formula	symmetry	system	theory	remark	Hf-177 isotropic HFCC [MHz]	axial hyperfine constant b of hafnium-177 with A∥ = a + 2b [MHz]
monoclinic HfO2	P21/c	Co on Hf's site, charge +1, spin 1, about C1 symmetry, nucleus: Hf with 7 O at 2.03 to 2.24 Å, 3.11 Å from the atom with the most spin	PBEsol on HSE06 geometries	hardly checked against measurements for such a metal; a lower, rearranged state exists; the ground state is unsure; another electronic state than HSE06's; the isotropic part lacks core polarization	-2.06	0.09
ordered Hf0.5Zr0.5O2	Pc, No. 7	V_O center, polar orthorhombic phase, Hf and Zr in alternate (001) planes, charge +1, spin 1/2, on the O site with 1 Hf and 2 Zr at a mean 2.11 Å, about C1 symmetry, nucleus: Hf with 6 O at 2.03 to 2.18 Å, 3.92 Å from the atom with the most spin	DFT-HSE06	the isotropic part lacks core polarization	86.0	7.48